First-principles data

Calculations on aqueous Si-O bond rupture in the SiF3-OSi(NH2)3 cluster model of Si oxynitride with HF as the etching species (plus 3 explicit H2O, etchant conc. 1 M, proceeding associatively) with ωB97M-V/SMD//B3LYP-D4 (remark: this method missed its lab check; the change with temperature is unreliable) yield a Gibbs energy barrier at 80 °C (largest rise from the reactants or any minimum reached first, even off the path) of 35.9 kJ/mol and a log10 of the Eyring rate per bond in s⁻¹ (80 °C, 1 mol/L of etchant) of 7.6. With LAK on r2SCAN geometries, we obtain for an O atom (bonded to 2 In and 1 Ga; 2.99 Å from the defect) at an O vacancy holding one H (charge +1; as H on metal; the missing O was bonded to 2 In and 1 Ga; nearest metals Ga at 1.9 Å, In at 2.1 Å, In at 2.5 Å, Ga at 3.5 Å and In at 3.5 Å) in non-crystalline InGaZnO4 formed by cooling at 270 kelvin per picosecond (remark: such values missed their lab check; a learned potential made the glass) a quadrupole coupling C_Q of ¹⁷O of 5.64 MHz. Calculations on interstitial Co in monoclinic HfO2 (P21/c) (in its lowest form at each charge) with r2SCAN (remark: the supercell may bias an open shell's anisotropy; not checked against measurements) yield a lowest principal value of the elastic dipole (positive if it expands the crystal) (charge +1, Fermi level at the valence band top) of 1.4 eV, a middle principal value of the elastic dipole (positive if it expands the crystal) (charge +1, Fermi level at the valence band top) of 7.8 eV and a highest principal value of the elastic dipole (positive if it expands the crystal) (charge +1, Fermi level at the valence band top) of 12.5 eV. With B2GP-PLYP-D3(BJ)//ωB97X-D3(BJ), we obtain for the gas-phase dissociative electron attachment e⁻ + B(vinyl)3 → B(vinyl)2⁻ + C2H3 (remark: not checked against measurements) a thermochemical threshold energy at 0 K of 4.13 eV. With rev-vdW-DF2, we obtain for CH3CH2CH2CH adsorbed on the Al-terminated Al3Ti(110) surface a shortest bond from adsorbate C to surface Al of 1.98 Å, a shortest bond from adsorbate C to surface Ti of 2.65 Å, a shortest bond from adsorbate H to surface Ti of 2.11 Å and a longest C-C bond length within the adsorbate of 1.54 Å. With r2SCAN+rVV10, we obtain for the reaction N-H* + HfCl4 → N-HfCl3* + HCl at a full inhibitor layer of butyltrihydroxysilane (bound by Si(nBu)(OH)3 + NH2* → SiC4H11O3* + NH3; 3.4 per nm²), less one molecule per cell, on a-Si3N4 surface bearing 4.3 NH2 groups and 4.3 NH groups per nm² (1.16 nm² surface unit cell) (remark: an unconfirmed saddle; one patch of a glass that a learned potential made; the reference layer relaxed to a lower form; the slab has a lower form) a reacting Hf-N distance at the transition state of 2.25 Å, a reacting N-H distance at the transition state (shorter of two) of 2.10 Å, a reacting N-H distance at the transition state (longer of two) of 3.98 Å, a reacting Hf-Cl distance at the transition state of 4.60 Å and a reacting H-Cl distance at the transition state of 1.31 Å. Calculations on an oxygen-site vacancy in baddeleyite (zirconium(IV) oxide) (charge 0, on the O site with 4 Zr at 2.15 to 2.27 Å, atom: Zr with 6 O at 2.05 to 2.26 Å, 2.2 Å from the defect) with r2SCAN ΔSCF (remark: such values missed their lab check, which had only other elements) yield a core-level Zr 3d binding-energy shift (relative to the perfect crystal) of -0.97 eV, an initial-state part of the Zr 3d shift (relative to the perfect crystal) of -0.43 eV and a final-state (screening) part of the Zr 3d shift (relative to the perfect crystal) of -0.54 eV. With r2SCAN-D4//ωB97X-D3(BJ), we obtain for the polar dissociation of an isolated CFClI2 molecule to CClI2⁺ and F⁻ by electron impact (remark: not checked against measurements) a thermochemical threshold energy at 0 K of 8.51 eV.